DFT results

We ran GGA-PBEsol on Hf4O2AsTe [P-6m2, hexagonal] and found that its incompressibility is 148 GPa.
When GaInAsSb [P3m1, trigonal] is calculated with GGA-PBEsol, the lowest q = 0 optical phonon frequency ν_opt (minus sign if imaginary) is 25.51 cm⁻¹.
We ran DFT-LDA on Au5Cu [P-62m, hexagonal] and found that its theoretical bandgap energy is 0.00 eV.
We ran HSE on ordered Sn0.3Si0.7 [I-4m2, tetragonal] (+1.5% [110] uniaxial strain) and found that its atomic volume is 24.1 Å^3/atom.
We ran PET-OMAD-S (machine-learned potential) on ZrAuZn2 [F-43m, cubic] and found that its arithmetic mean of the Voigt and Reuss shear moduli is 23.71 GPa, its VRH Young's modulus is 66.94 GPa, its elastic modulus C11 is 139.8 GPa, its elastic modulus C12 is 119.2 GPa, its elastic modulus C44 is 41.11 GPa and its VRH Poisson's ratio is 0.411.
When Ra2ZnWO6 [Fm-3m] is calculated with HISS, the elastic modulus C44 is 98.32 GPa, the VRH Poisson's ratio is 0.344, the longitudinal sound velocity v_l (polycrystalline) is 4.664 km/s, the v_t (polycrystal) is 2.275 km/s and the Debye characteristic temperature from elastic data is 317.2 K.
When CV2 [P-3m1, trigonal] (-2.4% [11-20] uniaxial strain) is calculated with HSE (remark: without LO-TO splitting), the maximum zone-center phonon frequency (no LO-TO splitting) is 741 cm⁻¹.
We ran r²SCAN on Nb2Pt [I4/mcm] (-1.6% biaxial strain in the (001) plane) and found that its cell length a is 6.289 angstrom, its length of lattice vector c is 5.258 angstrom, its D_calc is 12.16 g/cm^3, its average nearest-neighbor distance is 2.676 angstrom, its minimum first-shell distance around Nb is 2.700 angstrom and its longest center-to-vertex distance in the Nb coordination polyhedron is 2.727 angstrom.
We ran MACE-MPA-0 (machine-learned potential) on HgZn3Se2Te2 [R3m] and found that its E_form is -0.46 eV per atom.
When Sn2SiGe3 [P3m1] is calculated with optB88-vdW, the electronic density of states near the Fermi level (within about 0.2 eV) is 0.068 states/eV per atom.
We ran PBE0 on CaPtAs2O8 [C2/m, monoclinic] and found that its theoretical bandgap energy is 4.09 eV.
When HfMo3Zr2C2N4 [Amm2, orthorhombic] is calculated with DFT-LDA (remark: doubtful: it includes the strain energy of another functional's geometry), the E_form is -1.13 eV per atom.
When Ba2SiS4 [P2_1/m, monoclinic] is calculated with PET-OMat-S (machine-learned potential), the arithmetic mean of the Voigt and Reuss shear moduli is 12.96 GPa, the VRH Young's modulus is 33.30 GPa, the VRH Poisson's ratio is 0.284, the longitudinal sound velocity v_l (polycrystalline) is 3.444 km/s, the v_t (polycrystal) is 1.890 km/s and the Debye characteristic temperature from elastic data is 206.2 K.
We ran mBJ on pyrite-type GeN2 (under 15 GPa) and found that its theoretical lowest direct band-gap energy E_dir is 4.827 eV.
When PtCdAg2 [P-6m2, hexagonal] is calculated with r²SCAN+SOC, the electronic density of states near the Fermi level (within about 0.2 eV) is 0.364 states/eV per atom and the average band velocity magnitude at E_F is 8.481 10⁵ m/s.
When Hf2V3NbN6 [P-6m2, hexagonal] is calculated with r²SCAN, the electrical resistivity at 300 K is 45.0 μΩ cm.
We ran r²SCAN on WPd2Ag [P4/mmm] and found that its electrical resistivity at 300 K is 11.0 μΩ cm.
We ran GGA-PBEsol on Ti2Rh2Co3Ni [Fmmm, orthorhombic] (-1.2% [001] uniaxial strain) and found that its electronic density of states near the Fermi level (within about 0.2 eV) is 1.124 states/eV per atom, its strain energy per atom is 1.245 meV per atom and its uniaxial stress (tension positive) is -2.869 GPa.
We ran r²SCAN on VRuIrGa [F-43m, cubic] (under 1.5 GPa) and found that its cell length a is 6.002 angstrom, its D_calc is 12.72 g/cm^3, its average nearest-neighbor distance is 2.599 angstrom, its minimum first-shell distance around V is 2.599 angstrom, its longest center-to-vertex distance in the V coordination polyhedron is 2.599 angstrom and its volumetric change is -0.572 %.
We ran r²SCAN on MgCdZn2S4 [P-42m, tetragonal] (+2% (001) biaxial strain, out-of-plane dimension fixed) (remark: without LO-TO splitting) and found that its maximum zone-center phonon frequency (no LO-TO splitting) is 331 cm⁻¹.
We ran r²SCAN on Nb2V3Al [R-3m, rhombohedral] and found that its ρ_0λ along c is 10.85 10⁻¹⁶ Ω m².
When Ag3AuSn2 [P-3m1, trigonal] is calculated with AM05, the electronic density of states near the Fermi level (within about 0.2 eV) is 0.337 states/eV per atom.
When AgNO3 [R-3c, rhombohedral] (strained +4.5% in shear between [0001] and [11-20]) is calculated with HSE06+BSE, the E_b (lowest direct exciton) is 1.436 eV and the energy of the lowest optically active exciton is 2.795 eV.
We ran HSE06+D3(BJ) on ZrTiSe2S4 [Pm, monoclinic] and found that its E_form is -1.29 eV per atom.